- monoclinic BaSeS (Cc): optB88-vdW K$_{0}$ 35 GPa
- triclinic SrMg$_{2}$Sn$_{4}$ (P-1): PBEsol DOS near E$_{F}$ (about ±0.4 eV) 0.406 states/eV per atom
- orthorhombic CoCrAs$_{2}$(100) (Pmn2$_{1}$), 3.5 Å thin film: rMS-RPBEl E$_{vac}$ − E$_{F}$ 4.9 eV
- tetragonal Ca$_{2}$Mg$_{5}$As$_{3}$N$_{2}$ (I4/mmm): r2SCAN lattice parameter a 4.221 angstrom, unit-cell parameter c 23.57 angstrom
- trigonal Be$_{6}$Cd$_{2}$Zn$_{4}$Te$_{11}$Br (P3m1), far configuration: PBEsol calculated energy of the lowest unoccupied state relative to the highest occupied state 0.552 eV
- rhombohedral ordered Ge$_{0.5}$Si$_{5.5}$C (R3m), O-for-C substitution (site 1 of 2), site fraction 1/6: MACE-MPA-0 (machine-learned potential) (remark: doubtful) substitution energy E$_{sub}$ -3.6 eV
- monoclinic Y$_{6}$CSe$_{3}$S$_{2}$ (C2/m): HSE06 DOS near E$_{F}$ (about ±0.4 eV) 0.295 states/eV per atom
- CdHgZn2TeSe3 (Pm): Stillinger-Weber (force field) VRH shear modulus G 26.16 GPa, polycrystalline Young's modulus (Hill) 68.57 GPa, highest zone-center phonon frequency of the computed cell 309.8 cm⁻¹, ΔH$_{mix}$ relative to CdHgZn$_{2}$Te$_{4}$ (Pm) and CdHgZn$_{2}$Se$_{4}$ (Pm) 22.68 meV per atom, polycrystalline Poisson's ratio ν (Hill average) 0.311, v$_{L}$ (polycrystal) 3.878 km s⁻¹
- Y4Au3Zn (P4/mmm), Mg substituting for Zn, 1 in 4: SevenNet-l3i5 (machine-learned potential) substitution energy E$_{sub}$ 0.6 eV
- rhombohedral CoPdSi$_{4}$(11-20) (R-3m), 7.7 Å thin film: GAM calculated VBM–CBM gap 0.0 eV
- CoNi3 (R-3m): r2SCAN v$_{L}$ (polycrystal) 6.264 km s⁻¹, transverse elastic wave velocity in the polycrystal 3.399 km s⁻¹, Debye characteristic temperature from elastic data 514.8 K
- MoIr3Al2 (P4/mmm): MACE-MPA-0 (machine-learned potential) E$_{f}$ -0.7 eV atom⁻¹
- cubic NbNiSn(110) (F-43m), 12.6 Å thin film: r2SCAN mean distance to the closest neighbouring atom 2.532 angstrom, slab thickness d between the centres of the outermost atoms 11.06 angstrom, min. internuclear distance 2.404 angstrom
- monoclinic IrPdSi$_{2}$(010) (P2$_{1}$/m), 7.0 Å thin film: LDA E$_{vac}$ − E$_{F}$ 5.0 eV
- triclinic Hg$_{2}$Zn$_{4}$S$_{3}$Se$_{3}$ (P1), Cl-for-S substitution (site 2 of 3), site fraction 1/6: HSE06 calculated widest band gap in the vicinity of the Fermi level 1.010 eV, calculated energy of the lowest unoccupied state relative to the highest occupied state 0.000 eV
- RhPdAs, (100) film, about 8 Å thick (on the ordered crystal's own axes), with Ir for the outermost Rh: HSE06 DOS near E$_{F}$ (about ±0.2 eV) 0.347 states/eV per atom